Computed values

We ran HSE06 on HfZn2 [P6/mmm] and found that its theoretical bandgap energy is 0.00 eV. In experiments on HfZn2 (cubic Laves, MgCu2 type, Fd-3m), the band gap is 0 eV (a metal, no gap).